Simulation summary

- Sr₅Nb₄O₁₅ (P321): DFT (r2SCAN) enthalpy of formation -3.21 eV per atom
- TiTaWRe (F4̄3m): DFT (r2SCAN) enthalpy of formation -0.24 eV per atom
- Li₅Mg₂Nb₅Ag₆Sn₂ (P4/mmm): DFT (r2SCAN) enthalpy of formation -0.15 eV per atom
- BePO₂N (Cm): DFT (r2SCAN) enthalpy of formation -2.04 eV per atom
- Ba₉Bi₄C₆H₆Te₄I₅F₁₇ (P3): rev-vdW-DF2 enthalpy of formation -2.16 eV per atom
- Al₃BC (P3m1): DFT (r2SCAN) enthalpy of formation 0.07 eV per atom
- AcHg₂ (Imma): DFT (PBEsol) enthalpy of formation -0.57 eV per atom
- Cu₈H (P3̄m1): r2SCAN+rVV10 enthalpy of formation 0.04 eV per atom
- HoCr6Ge4C (R-3m): DFT (r2SCAN) enthalpy of formation -0.18 eV per atom
- Pm₃S₄ (I4̄2d): r2SCAN+rVV10 enthalpy of formation -2.39 eV per atom
- Zr3Be4Se (P-6m2): DFT (r2SCAN) enthalpy of formation -0.56 eV per atom
- GeTa₅N₄ (P6̄m2): DFT (r2SCAN) enthalpy of formation -1.01 eV per atom
- Au2GaSb (P-6m2): DFT (r2SCAN) enthalpy of formation -0.08 eV per atom
- V₇SbO₂₀ (P1): r2SCAN+rVV10 enthalpy of formation -2.35 eV per atom
- ThCu2P2 (P-3m1): DFT (r2SCAN) enthalpy of formation -0.88 eV per atom
- Cs₂Bi₂V₂MoO₁₂ (Cc): DFT (r2SCAN) enthalpy of formation -2.16 eV per atom
- CuPtO2 (Pmmm): r2SCAN+U enthalpy of formation -0.66 eV per atom
- SrMg₂N₂ (P6₃/mmc): hybrid DFT (HSE06) enthalpy of formation -0.69 eV per atom
- SrZn₂N₂ (P3̄m1): hybrid DFT (HSE06) enthalpy of formation -0.29 eV per atom
- Pa2BeB10 (Pbam): DFT (r2SCAN) enthalpy of formation -0.53 eV per atom
- Lu₂O₂S (P3̄m1): r2SCAN+rVV10 enthalpy of formation -3.52 eV per atom
- BeAl₂Se₄ (Fd3̄m): DFT (r2SCAN) enthalpy of formation -0.93 eV per atom
- LaAgTi₂O₆ (Pc): r2SCANh enthalpy of formation -3.04 eV per atom
- Rb2Si4O9 (P63/m): DFT (r2SCAN) enthalpy of formation -2.85 eV per atom; vs experiment: Rb2Si4O9 (phase not stated): formation enthalpy = -2.835 eV/atom (single crystal, 298 K)